Mg3Ta3W2Au4 [P4/mmm], spin-orbit: if heavy
functional: the Boltzmann equation for a metal (on r²SCAN's electron-phonon coupling, with PBEsol's spin-orbit correction)
intrinsic (phonon-limited) resistivity ρe-ph at T = 300 K (r²SCAN plus SOC correction, if any): 25.14 uOhm cm
ρel-ph (T = 300 K, lowest-resistivity direction): 18.42 uOhm cm
resistivity anisotropy ρ_max/ρ_min: 5.04
electron MFP at 300 K (r²SCAN, incl. SOC correction if any): 7.8 nm
r2SCAN Drude scattering time τ of electrons at 300 K, including any SOC correction: 9.5 fs
r2SCAN resistivity of a square wire of width 8 nm at 300 K, including any spin-orbit correction: 28.7 uOhm cm

NaCa2C6S2 [R3m], spin-orbit: if heavy
functional: phonons alone in r²SCAN, at 300 K
intrinsic (phonon-limited) resistivity ρe-ph at T = 300 K (r²SCAN plus SOC correction, if any): 10.22 uOhm cm
electron MFP at 300 K (r²SCAN, incl. SOC correction if any): 29.9 nm

ScGe [Pnma], spin-orbit: if heavy
functional: phonons alone in r²SCAN, at 300 K
intrinsic (phonon-limited) resistivity ρe-ph at T = 300 K (r²SCAN plus SOC correction, if any): 21.56 uOhm cm
electron MFP at 300 K (r²SCAN, incl. SOC correction if any): 8.8 nm

MgZr3N4 [#139], spin-orbit: if heavy
functional: phonons alone in r²SCAN, at 300 K
intrinsic (phonon-limited) resistivity ρe-ph at T = 300 K (r²SCAN plus SOC correction, if any): 20.87 uOhm cm
electron MFP at 300 K (r²SCAN, incl. SOC correction if any): 6.4 nm

Y4C12P3 [#164], spin-orbit: if heavy
functional: phonons alone in r²SCAN, at 300 K
intrinsic (phonon-limited) resistivity ρe-ph at T = 300 K (r²SCAN plus SOC correction, if any): 24.66 uOhm cm
electron MFP at 300 K (r²SCAN, incl. SOC correction if any): 11.2 nm

La2YC2 [#164], spin-orbit: if heavy
functional: phonons alone in r²SCAN, at 300 K
intrinsic (phonon-limited) resistivity ρe-ph at T = 300 K (r²SCAN plus SOC correction, if any): 54.90 uOhm cm
electron MFP at 300 K (r²SCAN, incl. SOC correction if any): 6.9 nm

Ca2NiCuH6 [#225], spin-orbit: if heavy
functional: phonons alone in r²SCAN, at 300 K
intrinsic (phonon-limited) resistivity ρe-ph at T = 300 K (r²SCAN plus SOC correction, if any): 6.43 uOhm cm
electron MFP at 300 K (r²SCAN, incl. SOC correction if any): 31.0 nm

Mg5ZrAg4In2 [#123], spin-orbit: if heavy
functional: phonons alone in r²SCAN, at 300 K
intrinsic (phonon-limited) resistivity ρe-ph at T = 300 K (r²SCAN plus SOC correction, if any): 12.99 uOhm cm
electron MFP at 300 K (r²SCAN, incl. SOC correction if any): 13.3 nm

HfTi2B6 [#191], spin-orbit: if heavy
functional: the Boltzmann equation for a metal (on r²SCAN's electron-phonon coupling, with PBEsol's spin-orbit correction)
intrinsic (phonon-limited) resistivity ρe-ph at T = 300 K (r²SCAN plus SOC correction, if any): 6.97 uOhm cm
electrical resistivity due to phonon scattering at 300 K in the direction of highest conductivity (r²SCAN plus any spin-orbit coupling correction): 6.20 uOhm cm
maximum-to-minimum directional resistivity ratio from r2SCAN with any spin-orbit coupling correction: 1.50
electron MFP at 300 K (r²SCAN, incl. SOC correction if any): 37.1 nm
r2SCAN Drude scattering time τ of electrons at 300 K, including any SOC correction: 47.9 fs

Mg2NiZnGe2 [#115], spin-orbit: if heavy
functional: phonons alone in r²SCAN, at 300 K
intrinsic (phonon-limited) resistivity ρe-ph at T = 300 K (r²SCAN plus SOC correction, if any): 12.88 uOhm cm
electron MFP at 300 K (r²SCAN, incl. SOC correction if any): 11.4 nm

WIrPt [#44], spin-orbit: if heavy
functional: the Boltzmann equation for a metal (on r²SCAN's electron-phonon coupling, with PBEsol's spin-orbit correction)
intrinsic (phonon-limited) resistivity ρe-ph at T = 300 K (r²SCAN plus SOC correction, if any): 19.80 uOhm cm
electrical resistivity due to phonon scattering at 300 K in the direction of highest conductivity (r²SCAN plus any spin-orbit coupling correction): 11.15 uOhm cm
maximum-to-minimum directional resistivity ratio from r2SCAN with any spin-orbit coupling correction: 4.94
electron MFP at 300 K (r²SCAN, incl. SOC correction if any): 5.7 nm
r2SCAN Drude scattering time τ of electrons at 300 K, including any SOC correction: 6.9 fs
300 K nanowire resistivity for a square cross section 8 nm on a side: 14.9 uOhm cm

MgMo2N3 [#194], spin-orbit: if heavy
functional: phonons alone in r²SCAN, at 300 K
intrinsic (phonon-limited) resistivity ρe-ph at T = 300 K (r²SCAN plus SOC correction, if any): 28.34 uOhm cm
electron MFP at 300 K (r²SCAN, incl. SOC correction if any): 6.8 nm

LiCaMg4Pd [Cmcm], spin-orbit: if heavy
functional: phonons alone in r²SCAN, at 300 K
intrinsic (phonon-limited) resistivity ρe-ph at T = 300 K (r²SCAN plus SOC correction, if any): 13.55 uOhm cm
electron MFP at 300 K (r²SCAN, incl. SOC correction if any): 11.7 nm

Ti2GaB2 [#187], spin-orbit: if heavy
functional: phonons alone in r²SCAN, at 300 K
intrinsic (phonon-limited) resistivity ρe-ph at T = 300 K (r²SCAN plus SOC correction, if any): 17.91 uOhm cm
electron MFP at 300 K (r²SCAN, incl. SOC correction if any): 9.5 nm

Pt2Mo-type MoNi2, spin-orbit: if heavy
functional: phonons alone in r²SCAN, at 300 K
intrinsic (phonon-limited) resistivity ρe-ph at T = 300 K (r²SCAN plus SOC correction, if any): 16.05 uOhm cm
electron MFP at 300 K (r²SCAN, incl. SOC correction if any): 5.8 nm

Hf2TaBe2Ge2 [#71], spin-orbit: if heavy
functional: the Boltzmann equation for a metal (on r²SCAN's electron-phonon coupling, with PBEsol's spin-orbit correction)
intrinsic (phonon-limited) resistivity ρe-ph at T = 300 K (r²SCAN plus SOC correction, if any): 19.48 uOhm cm
electrical resistivity due to phonon scattering at 300 K in the direction of highest conductivity (r²SCAN plus any spin-orbit coupling correction): 13.40 uOhm cm
maximum-to-minimum directional resistivity ratio from r2SCAN with any spin-orbit coupling correction: 3.40
electron MFP at 300 K (r²SCAN, incl. SOC correction if any): 11.1 nm
Drude transport lifetime τtr at T = 300 K: 19.5 fs
r2SCAN resistivity of a square wire of width 8 nm at 300 K, including any spin-orbit correction: 25.3 uOhm cm

NbW4Ge2Si8 [#139], spin-orbit: if heavy
functional: the Boltzmann equation for a metal (on r²SCAN's electron-phonon coupling, with PBEsol's spin-orbit correction)
intrinsic (phonon-limited) resistivity ρe-ph at T = 300 K (r²SCAN plus SOC correction, if any): 22.14 uOhm cm
electrical resistivity due to phonon scattering at 300 K in the direction of highest conductivity (r²SCAN plus any spin-orbit coupling correction): 18.31 uOhm cm
maximum-to-minimum directional resistivity ratio from r2SCAN with any spin-orbit coupling correction: 2.08
electron MFP at 300 K (r²SCAN, incl. SOC correction if any): 19.0 nm
r2SCAN Drude scattering time τ of electrons at 300 K, including any SOC correction: 24.8 fs
r2SCAN resistivity of a square wire of width 8 nm at 300 K, including any spin-orbit correction: 41.0 uOhm cm

Zr2CN [#194], spin-orbit: if heavy
functional: phonons alone in r²SCAN, at 300 K
intrinsic (phonon-limited) resistivity ρe-ph at T = 300 K (r²SCAN plus SOC correction, if any): 23.95 uOhm cm
electron MFP at 300 K (r²SCAN, incl. SOC correction if any): 12.4 nm

Sc3ZrN4 [#221], spin-orbit: if heavy
functional: phonons alone in r²SCAN, at 300 K
intrinsic (phonon-limited) resistivity ρe-ph at T = 300 K (r²SCAN plus SOC correction, if any): 11.78 uOhm cm
electron MFP at 300 K (r²SCAN, incl. SOC correction if any): 16.2 nm

LiTi4N4 [#87], spin-orbit: if heavy
functional: phonons alone in r²SCAN, at 300 K
intrinsic (phonon-limited) resistivity ρe-ph at T = 300 K (r²SCAN plus SOC correction, if any): 21.29 uOhm cm
electron MFP at 300 K (r²SCAN, incl. SOC correction if any): 6.3 nm

Rh5Ga5Sb [#156], spin-orbit: if heavy
functional: the Boltzmann equation for a metal (on r²SCAN's electron-phonon coupling, with PBEsol's spin-orbit correction)
intrinsic (phonon-limited) resistivity ρe-ph at T = 300 K (r²SCAN plus SOC correction, if any): 25.93 uOhm cm
electrical resistivity due to phonon scattering at 300 K in the direction of highest conductivity (r²SCAN plus any spin-orbit coupling correction): 20.88 uOhm cm
maximum-to-minimum directional resistivity ratio from r2SCAN with any spin-orbit coupling correction: 2.40
electron MFP at 300 K (r²SCAN, incl. SOC correction if any): 13.9 nm
Drude transport lifetime τtr at T = 300 K: 19.8 fs
r2SCAN resistivity of a square wire of width 8 nm at 300 K, including any spin-orbit correction: 49.9 uOhm cm

La3Bi2Te3 [#129], spin-orbit: if heavy
functional: the Boltzmann equation for a metal (on r²SCAN's electron-phonon coupling, with PBEsol's spin-orbit correction)
intrinsic (phonon-limited) resistivity ρe-ph at T = 300 K (r²SCAN plus SOC correction, if any): 31.70 uOhm cm
ρel-ph (T = 300 K, lowest-resistivity direction): 21.15 uOhm cm
resistivity anisotropy ρ_max/ρ_min: 774.10
electron MFP at 300 K (r²SCAN, incl. SOC correction if any): 12.0 nm
r2SCAN Drude scattering time τ of electrons at 300 K, including any SOC correction: 10.6 fs
r2SCAN resistivity of a square wire of width 8 nm at 300 K, including any spin-orbit correction: 49.7 uOhm cm

CoNi2Si6 [Immm], spin-orbit: if heavy
functional: phonons alone in r²SCAN, at 300 K
intrinsic (phonon-limited) resistivity ρe-ph at T = 300 K (r²SCAN plus SOC correction, if any): 5.90 uOhm cm
electron MFP at 300 K: 33.1 nm

Ni3BeZn2 [#123], spin-orbit: if heavy
functional: phonons alone in r²SCAN, at 300 K
intrinsic (phonon-limited) resistivity ρe-ph at T = 300 K (r²SCAN plus SOC correction, if any): 4.25 uOhm cm
electron MFP at 300 K (r²SCAN, incl. SOC correction if any): 26.1 nm